Calculated properties

abstraction reaction NiCl2 + CH3 → NiCl + CH3Cl in the gas phase by ωB97M-V//ωB97X-D3(BJ) (remark: this method missed its lab check on transition metals' reaction enthalpies) -> Δ_rH(298 K) -8.0 kJ/mol, Gibbs free energy change for the reaction at 100 °C and 1 bar -7.1 kJ/mol, Gibbs free energy change for the reaction at 200 °C and 1 bar -6.9 kJ/mol, Gibbs free energy change for the reaction at 300 °C and 1 bar -6.5 kJ/mol, Gibbs free energy change for the reaction at 400 °C and 1 bar -6.0 kJ/mol
the gas-phase reaction SiH2(CH3)2 → SiH(CH3)2 + H by RPBE//PBE0-D3(BJ) (remark: not checked against measurements) -> Δ_rH(298 K) 358.5 kJ/mol
the gas-phase reaction ZnCl2 → ZnCl + Cl by rev-vdW-DF2//PBE0-D3(BJ) -> Δ_rH(298 K) 412.9 kJ/mol
gas-phase abstraction Ru(C2H5)Cp(CO)2 + OH → Ru(CH3CH)Cp(CO)2 + H2O by PW6B95-D3(BJ)//ωB97X-D3(BJ) (remark: the same calculation in ωB97M-V missed its lab check on transition metals' reaction enthalpies) -> Δ_rH(298 K) -87.1 kJ/mol
gas-phase reaction Rh(Me-amd)(CO)2 → Rh(CO)2 + Me-amd, Me-amd: N,N'-dimethylacetamidinate by optB88-vdW//PBE0-D3(BJ) (remark: not checked against measurements) -> Δ_rH(298 K) 368.7 kJ/mol
gas-phase oxidative addition Ir(C2H4)Cp + SiH2Cl2 → IrH(SiHCl2)(C2H4)Cp by PW6B95-D3(BJ)//ωB97X-D3(BJ) (remark: the same calculation in ωB97M-V missed its lab check on transition metals' reaction enthalpies) -> Δ_rH(298 K) -260.4 kJ/mol
the gas-phase reaction CH3CHCCCH2 → CH2CCCCH2 + H2 by ωB97M-V//PBE0-D3(BJ) (remark: not checked against measurements) -> Δ_rH(298 K) 163.5 kJ/mol
gas-phase reaction Hhfac → CF3C(OH)CHCO + CF3, Hhfac: hexafluoroacetylacetone (enol), hfac: hexafluoroacetylacetonate by ωB97M-V//PBE0-D3(BJ) in PySCF (remark: not checked against measurements) -> Δ_rH(298 K) 375.7 kJ/mol
gas-phase ligand exchange NbH3Cp2 + SiH3N(CH3)2 → NbH2(N(CH3)2)Cp2 + SiH4 by r2SCAN-D4//ωB97X-D3(BJ) (remark: not checked against measurements) -> Δ_rH(298 K) 68.4 kJ/mol
homogeneous gas-phase silylation step TaCl5 + SiH4 → Ta(SiH3)Cl4 + HCl by r2SCAN-D4//ωB97X-D3(BJ) (remark: not checked against measurements) -> Δ_rH(298 K) 127.5 kJ/mol
bimolecular gas-phase exchange NbF5 + SiH2Cl2 → NbClF4 + SiH2ClF by PBE0-D3(BJ)//ωB97X-D3(BJ) (remark: not checked against measurements) -> Δ_rH(298 K) -13.4 kJ/mol
the gas-phase reaction CH3C(CH2)OH → CH3C(CH2)O + H by CCSD(T)//PBE0-D3(BJ) -> Δ_rH(298 K) 354.6 kJ/mol
gas-phase reaction Al(CH3CH(CH2)CH3)2(Me-amd) → Al(CH3CH(CH2)CH3)(Me-amd) + CH3CH(CH2)CH3, Me-amd: N,N'-dimethylacetamidinate by r2SCAN-D4//PBE0-D3(BJ) (remark: not checked against measurements) -> Δ_rH(298 K) 309.3 kJ/mol
gas-phase reaction SiBr3CH3 → SiBr2CH2 + HBr by r2SCAN+rVV10//PBE0-D3(BJ) -> Δ_rH(298 K) 332.0 kJ/mol
gas-phase reaction Al(CH3CH(CH2)CH3)2I → Al(CH3CH(CH2)CH3)(CH3CHCH2)I + CH3 by optB88-vdW//PBE0-D3(BJ) (remark: not checked against measurements) -> Δ_rH(298 K) 299.4 kJ/mol
homogeneous gas-phase silylation step MoO2Cl2 + SiH4 → MoO2(SiH3)Cl + HCl by PW6B95-D3(BJ)//ωB97X-D3(BJ) (remark: not checked against measurements; a species has a lower, rearranged form) -> Δ_rH(298 K) 109.7 kJ/mol